First-principles data

At the r²SCAN with a full core hole level, an O atom (neighbours Ga at 1.83 Å (which has 4 O), In at 2.07 Å (5 O), In at 2.17 Å (6 O)) in amorphous multicomponent oxide with In, Ga and Zn cations in a mole ratio of 3:2:1 (defect-free quenched configuration #1, spectral broadening 1 eV, measured ZnO peak used as the energy calibration standard) (remark: not checked against measurements; a learned potential made the glass) shows an O K-edge absorption cross section at the 1st of 4 peaks of 1.06 Mb, an O K-edge XANES peak height (absolute cross section, 2nd of 4 peaks) of 0.72 Mb, an O K-edge XAS peak height (absolute cross section, 3rd of 4 peaks) of 0.49 Mb and a photoabsorption cross-section σ at O K-edge peak 4 of 4 of 0.39 Mb.
At the r²SCAN with half a core hole level, an O atom (neighbours Zn at 1.87 Å (which has 3 O), Ga at 1.94 Å (5 O), In at 2.18 Å (6 O), Ga at 2.20 Å (5 O); 2.79 Å from the defect) at an O vacancy (charge +2; the missing O was bonded to 1 Ga and 2 Zn; nearest metals Zn at 2.2 Å, Zn at 2.4 Å, Ga at 2.5 Å, Ga at 2.7 Å and Ga at 2.7 Å) in InGaZnO4 quenched into the amorphous state at 270 K ps⁻¹ (broadened by 1 eV, energy scale aligned to the experimental peak of ZnO) (remark: not checked against measurements; a learned potential made the glass; includes a lasting rearrangement of the glass) shows an O K-edge absorption cross section at the 1st of 3 peaks of 1.27 Mb, an O K-edge XANES peak height (absolute cross section, 2nd of 3 peaks) of 0.92 Mb and an O K-edge XAS peak height (absolute cross section, 3rd of 3 peaks) of 0.64 Mb.